Calculated properties

1. GaAlNP [P3m1], +3% uniaxial strain along [0001], other dimensions held: PET-OMat-S (machine-learned potential) (remark: without LO-TO splitting) highest zone-center phonon 496 cm-1
2. TiSSe, 2D slab: GFN1-xTB (tight binding) (remark: doubtful: the gap is so narrow that the bands may be crossed or inverted) computed smallest direct gap 0.075 eV
3. Fe6PbO8 [I4/mmm]: PBE+U magnetic moment 0.00 μB/atom
4. Bi2Te2S, 2D slab, +4% biaxial strain in its plane: PBE0@PBE computed band gap 1.62 eV
5. Hf3TiS4Se4 [P3m1]: PET-MAD-S 1.6+D3(BJ) (machine-learned potential) lowest optical phonon at the zone centre (negative if imaginary) 12.91 cm⁻¹
6. YLu2ScO6 [R3], -0.5% biaxial strain in the (11-20) plane: PET-OMat-S (machine-learned potential) energy relative to the unstrained cell 0.495 meV/atom, mean in-plane stress, positive in tension -1.143 GPa
7. ZrVN [Pmn2_1]: MACE-MPA-0 (machine-learned potential) bulk modulus 181 GPa
8. α-HScO2 [Pnma]: rSCAN (remark: doubtful) electron effective mass 2.10 m_e
9. SnCuPF [P4/mmm]: PET-MAD-S 1.6 (machine-learned potential) bulk modulus 73 GPa
10. Sn2Si3Ge5 [R3m], -1.5% biaxial strain in the (11-20) plane: PBE density of states within about 0.2 eV of the Fermi level 0.060 states/eV per atom, energy relative to the unstrained cell 4.968 meV/atom, mean in-plane stress, positive in tension -2.035 GPa
11. Cu2AuGa [Fm-3m]: SCAN computed band gap 0.00 eV
12. alpha-LiGaO2, +2.4% uniaxial strain along [11-20], other dimensions held: PBEsol static dielectric constant 18.1 [experimental value: unstrained LiGaO2 (Pna21): static permittivity = 8.5 (for longitudinal-wave transducer element)]
13. vacancy-ordered double perovskite Rb2WCl6 [Fm-3m]: PBEsol lattice constant a 9.853 Å, density 3.940 g/cm³, mean distance to the nearest neighbour 2.610 Å [experimental value: a = 10 Å (K2PtCl6 type, X-ray powder diffraction)]
14. GeSb2S4, 2D slab: HSE06@PBE computed smallest direct gap 0.872 eV
15. Cu3Pb [P-6m2]: PBEsol (remark: without LO-TO splitting) highest zone-center phonon 207 cm-1
16. InGa4As2Sb3 [I-4m2], +2.4% biaxial strain in the (001) plane, other dimensions held: PET-OMAD-S+D3(BJ) (machine-learned potential) energy relative to the unstrained cell 11.12 meV/atom, mean in-plane stress, positive in tension 2.666 GPa
17. Hf2GeSiO8 [I-4m2], +4.5% shear strain between [110] and [001]: r2SCAN hole mass (harmonic mean over directions) 2.738 m_e, energy relative to the unstrained cell 7.187 meV/atom, shear stress 4.564 GPa
18. IrPt2PdSi4 [Pm], +2% biaxial strain in the (001) plane, other dimensions held: r2SCAN (remark: doubtful) energy relative to the unstrained cell 15.32 meV/atom
19. fcc Cu: PBEsol elastic constant C44 91.67 GPa, Poisson's ratio (Hill average) 0.341, longitudinal speed of sound in a polycrystal 5.110 km/s, transverse speed of sound in a polycrystal 2.511 km/s, elastic Debye temperature 373.4 K [experimental value: C44 = 75.8 GPa (fcc, single crystal, 298 K), Poisson's ratio = 0.343 (annealed), longitudinal speed of sound = 5.01 km/s (approximate), transverse speed of sound = 2250 m/s (polycrystal, ultrasonic), Debye temperature = 315 K (3-layer polytype, calorimetric, fitted where Cm = half of 3R)]
20. SnGe2SeTe2 [P3m1]: r2SCAN formation energy -0.15 eV/atom
21. CoPt2NiAl4 [Pm], on the lattice of CoPt2NiSi4: PBE density of states within about 0.2 eV of the Fermi level 0.491 states/eV per atom
22. T′-Pr2CuO4, at 2.5 GPa: PBE computed band gap 0.00 eV
23. Mg2ZrGeO6 [R3]: PBE electron effective mass 0.69 m_e
24. Ti4GeSi7 [C2], +1.2% uniaxial strain along [001]: PBE longest distance from Ge to its first shell of neighbours 2.812 Å, mean transverse strain -0.188 %
25. K2LiBiI6 [Fm-3m]: PET-OMAD-S (machine-learned potential) volume 41.1 Å³/atom
26. Zr2SiN3 [P-3m1]: PBEsol (remark: doubtful: the average over energy may be far from the value at the Fermi level itself, and can even change the other way) density of states within about 0.2 eV of the Fermi level 0.343 states/eV per atom
27. beta-Ge3N4, +3% uniaxial strain along [0001]: PBE electron effective mass 0.20 m_e
28. Ag2CuSn [Pmm2], at 20 GPa: PET-MAD-S 1.6 (machine-learned potential) volume 14.9 Å³/atom
29. HfTi2VO8 [Cmmm], -0.8% biaxial strain in the (010) plane: LDA (remark: doubtful: the average over energy may be far from the value at the Fermi level itself, and can even change the other way) density of states within about 0.4 eV of the Fermi level 0.291 states/eV per atom, spin polarisation near the Fermi level 73.43 %
30. InSc3O6 [Cm]: PBE hole mass (harmonic mean over directions) 2.789 m_e
31. Tl3AsSe3 [R3m]: LDA computed band gap 0.66 eV [experimental value: band gap = 1.3 eV]
32. S [P3_121]: PBE elastic constant C33 95.60 GPa, elastic constant C44 1.19 GPa, Poisson's ratio (Hill average) 0.257 [experimental value: S (amorphous, glassy): Poisson's ratio = 0.379 (273 K)]